Simulation summary

- (1 0 -1)-oriented monoclinic Ba2SnS4 surface (P2_1/c), terminated by 2 S over S: r²SCAN+rVV10 E_surf 0.48 J m⁻²